| crystal | system | method | remark | result |
|---|---|---|---|---|
| amorphous InGaO_x (In/Ga = 2/1) | O atom (bonded to 2 In and 1 Ga; 3.02 Å from the defect) at an O vacancy (charge 0; the missing O was bonded to 2 In and 2 Ga; nearest metals In at 1.7 Å, Ga at 1.7 Å, In at 2.1 Å, Ga at 2.9 Å and Ga at 3.6 Å) | r2SCAN | such values missed their lab check; a learned potential made the glass; includes a lasting rearrangement of the glass | quadrupole coupling C_Q of ¹⁷O -3.84 MHz; field-gradient asymmetry η 0.60 |
| amorphous InGaZnO_x (In/Ga/Zn molar ratio 1/3/2) | O atom (bonded to 3 Ga; 2.86 Å from the defect) at an O vacancy (charge +2; the missing O was bonded to 3 Ga; nearest metals Ga at 1.9 Å, Ga at 2.1 Å, Ga at 2.4 Å, Ga at 3.3 Å and Ga at 3.3 Å) | r2SCAN | such values missed their lab check; a learned potential made the glass; includes a lasting rearrangement of the glass | quadrupole coupling C_Q of ¹⁷O 5.21 MHz; field-gradient asymmetry η 0.40 |
| amorphous GaZnO_x (Ga/Zn = 1/5) | O atom (bonded to 1 Ga and 3 Zn at 1.95 to 2.02 Å), defect-free, quenched sample 3 | HSE06 on r2SCAN geometries | such values missed their lab check; a learned potential made the glass | quadrupole coupling C_Q of ¹⁷O -1.42 MHz |
| amorphous InGaO_x (In/Ga = 3/1) | O atom (bonded to 3 In; 2.93 Å from the defect) at an O vacancy holding two H (charge +2; as one H on metal and a hydroxyl; the missing O was bonded to 3 In and 1 Ga; nearest metals In at 2.1 Å, Ga at 2.2 Å, In at 2.2 Å, In at 2.5 Å and In at 3.4 Å) | HSE06 on r2SCAN geometries | such values missed their lab check; a learned potential made the glass | quadrupole coupling C_Q of ¹⁷O 5.65 MHz |
| amorphous In-Ga-Zn oxide (In:Ga:Zn = 2:1:2) | O atom (bonded to 2 In and 1 Zn; 3.06 Å from the defect) at interstitial H (charge +1; as a hydroxyl; nearest metals Zn at 2.4 Å, In at 2.7 Å, In at 2.7 Å, In at 2.8 Å and Zn at 2.9 Å) | HSE06 on r2SCAN geometries | such values missed their lab check; a learned potential made the glass | quadrupole coupling C_Q of ¹⁷O 3.83 MHz |
| amorphous InGaZnO_x (In/Ga/Zn molar ratio 10/1/1) | O atom (bonded to 4 In; 3.50 Å from the defect) at an O vacancy (charge +2; the missing O was bonded to 3 In and 1 Zn; nearest metals In at 2.0 Å, Zn at 2.2 Å, In at 2.2 Å, In at 2.9 Å and Zn at 3.1 Å) | LAK on r2SCAN geometries | such values missed their lab check; a learned potential made the glass; includes a lasting rearrangement of the glass | quadrupole coupling C_Q of ¹⁷O 1.88 MHz |
| amorphous InZnO_x (In/Zn = 2/1) | O atom (bonded to 1 In and 3 Zn; 3.94 Å from the defect) at interstitial H (charge +1; as a hydroxyl; nearest metals Zn at 2.4 Å, Zn at 2.6 Å, In at 2.7 Å, In at 2.9 Å and In at 2.9 Å) | LAK on r2SCAN geometries | such values missed their lab check; a learned potential made the glass | quadrupole coupling C_Q of ¹⁷O 1.24 MHz |
| amorphous In-Zn oxide (In:Zn = 1:1) | O atom (bonded to 3 In and 1 Zn at 1.99 to 2.24 Å), defect-free, quenched sample 5 | HSE06 on r2SCAN geometries | such values missed their lab check; a learned potential made the glass | quadrupole coupling C_Q of ¹⁷O 4.11 MHz |
| amorphous InGaZnO_x (In/Ga/Zn molar ratio 1/4/1) | O atom (bonded to 2 Ga and 2 Zn at 1.87 to 2.23 Å), defect-free, quenched sample 6 | r2SCAN | such values missed their lab check; a learned potential made the glass | quadrupole coupling C_Q of ¹⁷O 4.10 MHz; field-gradient asymmetry η 0.40 |
| amorphous In-Ga-Zn oxide (In:Ga:Zn = 3:2:1) | O atom (bonded to 2 In and 2 Ga at 1.94 to 2.46 Å), defect-free, quenched sample 3 | r2SCAN | such values missed their lab check; a learned potential made the glass | quadrupole coupling C_Q of ¹⁷O 4.92 MHz; field-gradient asymmetry η 0.38 |
| amorphous InGaZnO_x (In/Ga/Zn molar ratio 1/3/6) | O atom (bonded to 2 Ga and 1 Zn; 3.75 Å from the defect) at interstitial H (charge -1; as a hydroxyl; nearest metals Zn at 2.4 Å, Zn at 2.4 Å, Ga at 2.6 Å, In at 2.7 Å and Ga at 3.0 Å) | HSE06 on r2SCAN geometries | such values missed their lab check; a learned potential made the glass; metals trap two of the electrons, and in HSE06 such forms are almost never as stable as charge +1; includes a lasting rearrangement of the glass | quadrupole coupling C_Q of ¹⁷O 5.49 MHz |
| amorphous GaZnO_x (Ga/Zn = 5/1) | O atom (bonded to 3 Ga; 2.24 Å from the defect) at interstitial H (charge -1; as H on metal; nearest metals Ga at 1.7 Å, Ga at 1.9 Å, Ga at 2.7 Å, Ga at 3.3 Å and Ga at 3.4 Å) | HSE06 on r2SCAN geometries | such values missed their lab check; a learned potential made the glass; usually not the lowest form at this charge | quadrupole coupling C_Q of ¹⁷O 5.86 MHz |
| amorphous InGaO_x (In/Ga = 1/2) | O atom (bonded to 2 In and 2 Ga; 3.86 Å from the defect) at interstitial H (charge +1; as a hydroxyl; nearest metals Ga at 2.2 Å, Ga at 2.4 Å, Ga at 2.7 Å, Ga at 2.7 Å and Ga at 2.8 Å) | LAK on r2SCAN geometries | such values missed their lab check; a learned potential made the glass; includes a lasting rearrangement of the glass | quadrupole coupling C_Q of ¹⁷O -2.46 MHz |
| amorphous InGaZnO_x (In/Ga/Zn molar ratio 1/1/4) | O atom (bonded to 1 Ga and 2 Zn; 2.89 Å from the defect) at an O vacancy holding one H (charge +1; as H on metal; the missing O was bonded to 1 In, 1 Ga and 2 Zn; nearest metals Ga at 1.8 Å, Zn at 2.0 Å, In at 2.5 Å, Zn at 2.6 Å and Ga at 3.2 Å) | LAK on r2SCAN geometries | such values missed their lab check; a learned potential made the glass | quadrupole coupling C_Q of ¹⁷O 5.32 MHz |
| amorphous InGaO_x (In/Ga = 1/1) | O atom (bonded to 3 In and 1 Ga; to 3 In without the defect; 3.73 Å from the defect) at interstitial H (charge +1; as a hydroxyl; nearest metals Ga at 2.4 Å, Ga at 2.4 Å, In at 2.8 Å, In at 2.9 Å and Ga at 3.0 Å) | HSE06 on r2SCAN geometries | such values missed their lab check; a learned potential made the glass; includes a lasting rearrangement of the glass; the sign means little, as η is near 1 | quadrupole coupling C_Q of ¹⁷O 2.39 MHz |
| amorphous InGaZnO_x (In/Ga/Zn molar ratio 1/1/2) | O atom (bonded to 2 In and 2 Zn; 3.88 Å from the defect) at interstitial H (charge +1; as a hydroxyl; nearest metals Zn at 2.5 Å, Zn at 2.5 Å, In at 2.7 Å, In at 2.7 Å and In at 2.7 Å) | HSE06 on r2SCAN geometries | such values missed their lab check; a learned potential made the glass; includes a lasting rearrangement of the glass; the sign means little, as η is near 1 | quadrupole coupling C_Q of ¹⁷O 1.32 MHz |
| amorphous InGaZnO_x (In/Ga/Zn molar ratio 2/1/3) | O atom (bonded to 2 In and 2 Zn; 3.06 Å from the defect) at an O vacancy with one H 3.6 Å away (charge -1; as H on metal; the missing O was bonded to 1 In, 2 Ga and 1 Zn; the metals nearest to the vacant site are Ga at 1.3 Å, In at 1.7 Å, Zn at 2.7 Å, Ga at 3.1 Å and Zn at 3.3 Å) | HSE06 on r2SCAN geometries | such values missed their lab check; a learned potential made the glass; metals trap two of the electrons, and in HSE06 such forms are almost never as stable as charge +1; the sign means little, as η is near 1 | quadrupole coupling C_Q of ¹⁷O -2.07 MHz |
| amorphous GaZnO_x (Ga/Zn = 1/2) | O atom (bonded to 1 Ga and 2 Zn at 1.82 to 1.98 Å), defect-free, quenched sample 7 | r2SCAN | such values missed their lab check; a learned potential made the glass; the sign means little, as η is near 1 | quadrupole coupling C_Q of ¹⁷O 4.87 MHz; field-gradient asymmetry η 0.91 |
| amorphous Ga2O3 | O atom (bonded to 3 Ga at 1.87 to 1.91 Å), defect-free, quenched sample 8 | r2SCAN | such values missed their lab check; a learned potential made the glass | quadrupole coupling C_Q of ¹⁷O 6.15 MHz; field-gradient asymmetry η 0.35 |
| amorphous InGaZnO_x (In/Ga/Zn molar ratio 3/1/2) | O atom (bonded to 2 Ga and 2 Zn; to 2 Ga and 1 Zn without the defect; 3.21 Å from the defect) at an O vacancy with one H 2.8 Å away (charge -1; as H on metal; the missing O was bonded to 2 In, 1 Ga and 1 Zn; the metals nearest to the vacant site are In at 1.5 Å, In at 2.1 Å, Zn at 2.2 Å, Ga at 2.2 Å and Ga at 3.4 Å) | HSE06 on r2SCAN geometries | such values missed their lab check; a learned potential made the glass; metals trap two of the electrons, and in HSE06 such forms are almost never as stable as charge +1 | quadrupole coupling C_Q of ¹⁷O 2.42 MHz |
| amorphous In-Ga-Zn oxide (In:Ga:Zn = 5:1:3) | O atom (bonded to 2 In and 2 Zn; 3.63 Å from the defect) at interstitial H (charge +1; as a hydroxyl; nearest metals Ga at 2.3 Å, In at 2.5 Å, Ga at 2.8 Å, In at 2.9 Å and Zn at 3.0 Å) | r2SCAN | such values missed their lab check; a learned potential made the glass; includes a lasting rearrangement of the glass | quadrupole coupling C_Q of ¹⁷O 2.83 MHz; field-gradient asymmetry η 0.78 |
| amorphous InGaO_x (In/Ga = 1/5) | O atom (bonded to 2 In and 1 Ga at 1.88 to 2.20 Å), defect-free, quenched sample 6 | r2SCAN | such values missed their lab check; a learned potential made the glass | quadrupole coupling C_Q of ¹⁷O 6.18 MHz; field-gradient asymmetry η 0.49 |
| amorphous InGaZnO_x (In/Ga/Zn molar ratio 4/1/1) | O atom (bonded to 4 In at 2.02 to 2.52 Å), defect-free, quenched sample 6 | HSE06 on r2SCAN geometries | such values missed their lab check; a learned potential made the glass; the sign means little, as η is near 1 | quadrupole coupling C_Q of ¹⁷O 3.07 MHz |
| amorphous In-Ga-Zn oxide (In:Ga:Zn = 2:1:1) | O atom (bonded to 2 In and 1 Ga; 2.76 Å from the defect) at an O vacancy (charge +2; the missing O was bonded to 2 Ga and 1 Zn; nearest metals Ga at 1.8 Å, Zn at 1.9 Å, Ga at 2.7 Å, Ga at 2.7 Å and Ga at 3.4 Å) | r2SCAN | such values missed their lab check; a learned potential made the glass | quadrupole coupling C_Q of ¹⁷O 5.76 MHz; field-gradient asymmetry η 0.42 |
| amorphous In-Zn oxide (In:Zn = 1:3) | O atom (bonded to 1 In and 3 Zn; 2.73 Å from the defect) at two interstitial H from a split H2 (charge 0; as one H on metal and a hydroxyl; the metals nearest to either H are Zn at 1.6 Å, Zn at 1.7 Å, Zn at 2.5 Å, Zn at 2.5 Å and In at 2.7 Å) | LAK on r2SCAN geometries | such values missed their lab check; a learned potential made the glass; includes a lasting rearrangement of the glass | quadrupole coupling C_Q of ¹⁷O -1.01 MHz |
| amorphous In-Ga-Zn oxide (In:Ga:Zn = 3:1:1) | O atom (bonded to 3 In and 1 Ga; 3.58 Å from the defect) at an O vacancy with one H 2.2 Å away (charge -1; as H on metal; the missing O was bonded to 4 In; the metals nearest to the vacant site are In at 1.8 Å, In at 2.0 Å, In at 2.4 Å, In at 2.6 Å and In at 3.7 Å) | HSE06 on r2SCAN geometries | such values missed their lab check; a learned potential made the glass; it may ionize in a larger cell; metals trap two of the electrons, and in HSE06 such forms are almost never as stable as charge +1 | quadrupole coupling C_Q of ¹⁷O 2.63 MHz |
| amorphous InGaZnO_x (In/Ga/Zn molar ratio 5/1/6) | O atom (bonded to 1 In and 3 Zn at 1.96 to 2.14 Å), defect-free, quenched sample 7 | HSE06 on r2SCAN geometries | such values missed their lab check; a learned potential made the glass | quadrupole coupling C_Q of ¹⁷O 2.72 MHz |
| amorphous Ga-Zn oxide (Ga:Zn = 1:1) | O atom (bonded to 2 Ga and 1 Zn at 1.86 to 1.97 Å), defect-free, quenched sample 8 | r2SCAN | such values missed their lab check; a learned potential made the glass | quadrupole coupling C_Q of ¹⁷O 5.38 MHz; field-gradient asymmetry η 0.74 |
| amorphous InZnO_x (In/Zn = 1/2) | O atom (bonded to 1 In and 4 Zn; 3.12 Å from the defect) at interstitial H (charge -1; as H on metal; nearest metals Zn at 1.6 Å, Zn at 1.7 Å, In at 2.8 Å, Zn at 2.8 Å and Zn at 3.3 Å) | HSE06 on r2SCAN geometries | such values missed their lab check; a learned potential made the glass; usually not the lowest form at this charge | quadrupole coupling C_Q of ¹⁷O 2.85 MHz |
| amorphous In2O3 | O atom (bonded to 4 In at 2.10 to 2.48 Å), defect-free, quenched sample 5 | HSE06 on r2SCAN geometries | such values missed their lab check; a learned potential made the glass | quadrupole coupling C_Q of ¹⁷O -3.18 MHz |
| amorphous In-Zn oxide (In:Zn = 5:1) | O atom (bonded to 3 In; 3.88 Å from the defect) at two interstitial H from a split H2 (charge 0; as one H on metal and a hydroxyl; the metals nearest to either H are In at 1.8 Å, Zn at 2.3 Å, Zn at 2.4 Å, In at 2.8 Å and In at 2.8 Å) | r2SCAN | such values missed their lab check; a learned potential made the glass | quadrupole coupling C_Q of ¹⁷O 5.57 MHz; field-gradient asymmetry η 0.63 |
| amorphous InGaZnO_x (In/Ga/Zn molar ratio 1/2/1) | O atom (bonded to 2 In and 2 Ga; 3.36 Å from the defect) at an O vacancy with one H 3.9 Å away (charge -1; as H on metal; the missing O was bonded to 1 In and 2 Ga; the metals nearest to the vacant site are In at 1.4 Å, Ga at 1.7 Å, Zn at 2.2 Å, Ga at 2.8 Å and Zn at 3.6 Å) | r2SCAN | such values missed their lab check; a learned potential made the glass; metals trap two of the electrons, and in HSE06 such forms are almost never as stable as charge +1 | quadrupole coupling C_Q of ¹⁷O 2.24 MHz; field-gradient asymmetry η 0.27 |